Simulation summary

According to rev-vdW-DF2, the reaction Mo(CH2CHCH2)4* → Mo(CH2CHCH2)3(CH2CHCH)* + H* on Mo(110) precovered with 9.1 CO per nm² (1.75 nm² cell) (remark: a lower path may have been missed) has a transition-state C–H bond length for the bond being broken of 1.56 Å, a magnitude of the TS imaginary frequency with the slab atoms held fixed of 1085 1/cm and a net adsorbate charge at the transition state from Bader analysis of -0.64 e.

According to rev-vdW-DF2, the reaction Ni(iPr-amd)* → Ni(CH3CH(CH2)NC(CH3)NCH(CH3)CH3)* + H* on Ni/Si-terminated NiSi(010) (axes b < a < c) (iPr-amd: N,N'-diisopropylacetamidinate) (remark: the barrier may be too low, as DFT didn't follow the whole path) has a transition-state C–H bond length for the bond being broken of 1.74 Å, a magnitude of the TS imaginary frequency with the slab atoms held fixed of 699 1/cm, a net adsorbate charge at the transition state from Bader analysis of -1.08 e and a zero-point vibrational energy correction to the forward reaction barrier of -0.15 eV.

According to rev-vdW-DF2, the elementary step Ru(cymene)(chd)(ads) → Ru(cyclo[C(CH(CH2)(CH3))CHCHC(CH3)CHCH])(chd)(ads) + H(ads) on Ru(10-15) at a NH precoverage of 5.9 nm⁻² (1.69 nm² cell, chd: 1,3-cyclohexadiene, cymene: p-cymene) (remark: the layer rearranges into a higher form than its reference, and a lower one may exist; the search may have missed a lower arrangement of the layer; a lower path, on which other bonds change too, may exist) has a transition-state C–H bond length for the bond being broken of 1.45 Å, a magnitude of the TS imaginary frequency with the slab atoms held fixed of 752 1/cm, a net adsorbate charge at the transition state from Bader analysis of -0.92 e and a zero-point vibrational energy correction to the forward reaction barrier of -0.14 eV.

At the rev-vdW-DF2 level, the reaction CH2CHCHC* → CHCHCHC* + H* on Si/Ti-terminated C54-TiSi2(131) (axes a < b < c) (remark: the barrier may be far too high, as the path may not begin at the reactant's lowest pose) shows a transition-state C–H bond length for the bond being broken of 1.60 Å, a magnitude of the TS imaginary frequency with the slab atoms held fixed of 1147 1/cm, a net adsorbate charge at the transition state from Bader analysis of -2.80 e and a zero-point vibrational energy correction to the forward reaction barrier of -0.14 eV.

According to rev-vdW-DF2, the CH3CH2OH* → CH2CH2OH* + H* step on iridium(111) carrying 2.5 preadsorbed N,N'-dimethylacetamidinate (Me-amd) ligands per nm² (1.61 nm² cell, Me-amd: N,N'-dimethylacetamidinate) has a transition-state C–H bond length for the bond being broken of 1.48 Å, a magnitude of the TS imaginary frequency with the slab atoms held fixed of 813 1/cm, a net adsorbate charge at the transition state from Bader analysis of -0.08 e and a zero-point vibrational energy correction to the forward reaction barrier of -0.16 eV.